LDA predicts that Bi substituting for La in LaSbO4 (C2/c) (1 in 8) has a substitution energy of 6.42 eV.
PBEsol predicts that antimony on the germanium site (9-fold site) in WCoGe (P31m) (1 of 9 replaced) has a substitution energy of 1.10 eV.
rVV10 gives phosphorus on the selenium site (site 2 of 2) in Ti3S4Se2 (P3m1) (1 of 8 replaced) a substitution energy of 1.51 eV.
HSE06 predicts that nickel on the aluminum site (5-fold site) in La2Ag2Al3 (C2/m) (1 of 12 replaced) has a substitution energy of 0.50 eV.
r2SCAN predicts that ruthenium on the silicon site in zinc-blende Si0.5Ge0.5 (1 of 16 replaced) has a substitution energy of 1.36 eV.
r2SCAN gives lead on the silver site (site 1 of 3) in ordered SrAg2Sn0.5Ge1.5 (C222) (1 of 12 replaced) (remark: doubtful) a substitution energy of 0.06 eV.
LAK gives palladium on the tin site in SnS2 (I4_1/amd) (1 of 8 replaced) (remark: doubtful: it includes the strain energy of another functional's geometry) a substitution energy of 0.82 eV.
PBEsol gives vanadium on the copper site in chalcopyrite CuAlS2 (1 of 10 replaced) a substitution energy of 1.61 eV.
SevenNet-0 (machine-learned potential) predicts that Al substituting for Sn in AgCu4Sn (F-43m) (1 in 4) has a substitution energy of -0.48 eV.
r2SCAN predicts that molybdenum on the niobium site in Ta4NbCN4 (P3m1) (1 of 4 replaced) has a substitution energy of 0.42 eV.
optB88-vdW predicts that Te substituting for S in AgHgSBr (Pmma) (1 in 8) (remark: doubtful: it includes the strain energy of another functional's geometry) has a substitution energy of 0.34 eV.
r2SCAN predicts that yttrium on the strontium site (15-fold site) in Sr3Cu4Al2 (C2/m) (1 of 9 replaced) has a substitution energy of -0.38 eV.
r2SCAN+SOC gives zirconium on the tantalum site in Ta3Cu (Pm-3n) (1 of 24 replaced) (remark: doubtful: it includes the strain energy of another functional's geometry) a substitution energy of -0.01 eV.
PBEsol gives cobalt on the iridium site (site 1 of 2) in Hf2MnFeIr2Al2 (P-4m2) (1 of 8 replaced) a substitution energy of 1.08 eV.
optB88-vdW gives Sn substituting for In (next to 1 In and 3 S) in In3GaSeS3 (Pm) (1 in 12) (remark: doubtful: it includes the strain energy of another functional's geometry) a substitution energy of 0.80 eV.
PET-OMat-S (machine-learned potential) predicts that lead on the magnesium site in MgLaCuGa2 (I-4m2) (1 of 5 replaced) has a substitution energy of 0.15 eV.
r2SCAN gives cadmium on the zinc site in Mg2ZnO3 (P4/mmm) (1 of 8 replaced) a substitution energy of 1.54 eV.
HSE06 predicts that bromine on the tellurium site in CdHg2Se2Te (Cm) (1 of 6 replaced) (remark: doubtful) has a substitution energy of 0.03 eV.
HSE06 gives cadmium on the copper site (site 2 of 2) in Zr2PdNiCu2In2 (P-4m2) (1 of 8 replaced) a substitution energy of 0.42 eV.
BLYP predicts that antimony on the sulfur site (next to 1 As and 3 Bi) in Bi3AsS6 (Cmc2_1) (1 of 24 replaced) (remark: doubtful: it includes the strain energy of another functional's geometry) has a substitution energy of 1.27 eV.
r2SCAN gives arsenic on the tin site in Ti2SnN (P6_3/mmc) (1 of 8 replaced) (remark: doubtful) a substitution energy of -0.30 eV.
MACE-MPA-0 (machine-learned potential) predicts that palladium on the niobium site in NbAu2 (P6/mmm) (1 of 9 replaced) has a substitution energy of 1.06 eV.
r2SCAN+D3(BJ)-ATM predicts that antimony on the selenium site (site 2 of 2) in ZrSe2 (P6_3/mmc) (1 of 24 replaced) has a substitution energy of 2.22 eV.
r2SCAN+rVV10 gives strontium on the magnesium site in MgVO2 (C2/m) (1 of 8 replaced) a substitution energy of 1.91 eV.
PET-OMAD-S (machine-learned potential) gives cadmium on the gallium site (5-fold site) in Ba2Zn4Ga3Ge (C222) (1 of 9 replaced) a substitution energy of 0.32 eV.
PET-MAD-S 1.6 (machine-learned potential) gives silver on the copper site (site 1 of 2) in ordered CuIn0.5Al0.5O2 (Pmma) (1 of 8 replaced) a substitution energy of 0.50 eV.
r2SCAN gives potassium on the calcium site in CsCaP (P4/nmm) (1 of 8 replaced) a substitution energy of 2.84 eV.
MACE-MPA-0 (machine-learned potential) gives S substituting for Se in Sn3SeTe2 (P-3m1) (1 in 4) a substitution energy of 0.08 eV.
HSE06 predicts that ruthenium on the iron site in NbFeB4 (P6/mmm) (1 of 4 replaced) (remark: doubtful: it includes the strain energy of another functional's geometry) has a substitution energy of -0.64 eV.
BEEF-vdW gives Ni substituting for Cu in AuCuGa2O4 (P-6m2) (1 in 4) a substitution energy of 0.70 eV.
PBEsol predicts that zinc on the indium site in In2AlTe4 (I-42m) (1 of 8 replaced) has a substitution energy of -0.57 eV.
r2SCAN+SOC gives molybdenum on the ruthenium site in WC-type RuB (1 of 18 replaced) (remark: doubtful: it includes the strain energy of another functional's geometry) a substitution energy of 0.83 eV.